anion dissociation (SbCl2I⁻ → SbCl2⁻ + I, gas phase)
functional: ωB97M-V//ωB97X-D3(BJ)
remark: not checked against measurements; a ground state's spin is unsure
ΔE_diss(0 K): 2.19 eV

the gas-phase dissociation FeCl(CO)3⁻ → Fe(CO)3⁻ + Cl
functional: ωB97M-V//ωB97X-D3(BJ)
remark: not checked against measurements; a ground state's spin is unsure
ΔE_diss(0 K): 4.79 eV

loss of H⁺ from gas-phase SnH3(SH)⁺ leaving neutral SnH2(SH)
functional: ωB97M-V//ωB97X-D3(BJ)
remark: not checked against measurements
ΔE_diss(0 K): 7.30 eV

gas-phase dissociation Ni(CO)2(thf)⁺ → Ni(CO)(thf)⁺ + CO, thf: tetrahydrofuran
functional: ωB97M-V//ωB97X-D3(BJ)
remark: not checked against measurements; far from the other functionals; the double hybrid and the other functionals disagree
ΔE_diss(0 K): 0.87 eV

the gas-phase dissociation TeMe2⁺ → TeMe⁺ + CH3
functional: ωB97M-V//ωB97X-D3(BJ)
remark: not checked against measurements
ΔE_diss(0 K): 2.78 eV

gas-phase dissociation IrCp(cod)⁻ → Ir(cod)⁻ + Cp, cod: 1,5-cyclooctadiene
functional: ωB97M-V//ωB97X-D3(BJ)
remark: not checked against measurements; the ion is at best metastable
ΔE_diss(0 K): 3.93 eV

gas-phase dissociation AuMe(CO)⁺ → Au(CO) + CH3⁺
functional: ωB97M-V//ωB97X-D3(BJ)
remark: not checked against measurements
ΔE_diss(0 K): 4.10 eV

anion dissociation (CHClBr⁻ → CClBr⁻ + H, gas phase)
functional: ωB97M-V//ωB97X-D3(BJ)
remark: not checked against measurements
ΔE_diss(0 K): 3.49 eV

the gas-phase dissociation AlMe2(hfac)⁺ → AlMe(hfac) + CH3⁺, hfac: hexafluoroacetylacetonato
functional: ωB97M-V//ωB97X-D3(BJ)
remark: not checked against measurements
ΔE_diss(0 K): 3.53 eV

the gas-phase dissociation Al(SiMe3)Cl2⁻ → Al(SiMe3)Cl⁻ + Cl
functional: ωB97M-V//ωB97X-D3(BJ)
remark: not checked against measurements
ΔE_diss(0 K): 4.35 eV

gas-phase dissociation BH2(OEt)⁺ → BH2⁺ + OEt
functional: ωB97M-V//ωB97X-D3(BJ)
remark: not checked against measurements; a structure keeps a stray imaginary mode
ΔE_diss(0 K): 4.05 eV

gas-phase dissociation BF3(NH3)⁺ (in loosely held pieces) → BF3⁺ + NH3
functional: ωB97M-V//ωB97X-D3(BJ)
remark: not checked against measurements; unsure, as CCSD(T) disagrees
ΔE_diss(0 K): 5.41 eV

loss of I⁻ from gaseous SiCl3I⁻ to give SiCl3
functional: ωB97M-V//ωB97X-D3(BJ)
remark: not checked against measurements
ΔE_diss(0 K): 1.33 eV

FeO(OH)⁻(g) → FeO(g) + OH⁻(g)
functional: ωB97M-V//ωB97X-D3(BJ)
remark: not checked against measurements
ΔE_diss(0 K): 4.28 eV

gas-phase dissociation ZnCpMe⁺ (rearranged) → ZnCp⁺ + CH3
functional: ωB97M-V//ωB97X-D3(BJ)
remark: not checked against measurements
ΔE_diss(0 K): 2.40 eV

loss of Br⁺ from gas-phase CHClBr⁺ leaving neutral CHCl
functional: ωB97M-V//ωB97X-D3(BJ)
remark: not checked against measurements; a ground state's spin is unsure
ΔE_diss(0 K): 6.45 eV

gas-phase cleavage of the Rh⁺–Br bond in RhBr⁺ to give Rh⁺ and Br
functional: ωB97M-V//ωB97X-D3(BJ)
remark: not checked against measurements; includes a large, rough spin-orbit shift; an atom's spin-orbit lowering may be too small
ΔE_diss(0 K): 1.53 eV

the gas-phase dissociation InMeF⁻ → InMe + F⁻
functional: ωB97M-V//ωB97X-D3(BJ)
remark: not checked against measurements
ΔE_diss(0 K): 2.22 eV

anion dissociation (SiHF2I⁻ → SiHF2⁻ + I, gas phase)
functional: ωB97M-V//ωB97X-D3(BJ)
remark: not checked against measurements
ΔE_diss(0 K): 1.97 eV

the gas-phase dissociation GeH(OMe)⁺ → Ge(OMe)⁺ + H
functional: ωB97M-V//ωB97X-D3(BJ)
remark: not checked against measurements
ΔE_diss(0 K): 0.54 eV

dissociation of gaseous SnF2(NH2)2⁻ into SnF2(NH2)⁻ and NH2
functional: ωB97M-V//ωB97X-D3(BJ)
remark: not checked against measurements
ΔE_diss(0 K): 1.02 eV

gas-phase dissociation Hf(SiMe3)Cl3⁻ → Hf(SiMe3)Cl2 + Cl⁻
functional: ωB97M-V//ωB97X-D3(BJ)
remark: not checked against measurements
ΔE_diss(0 K): 3.10 eV

the gas-phase dissociation AlMe2(hfac)⁻ → AlMe(hfac)⁻ + CH3, hfac: hexafluoroacetylacetonato
functional: ωB97M-V//ωB97X-D3(BJ)
remark: not checked against measurements; a ground state's spin is unsure
ΔE_diss(0 K): 3.48 eV

the gas-phase dissociation GaMe(OH)⁻ → GaMe + OH⁻
functional: ωB97M-V//ωB97X-D3(BJ)
remark: not checked against measurements
ΔE_diss(0 K): 2.49 eV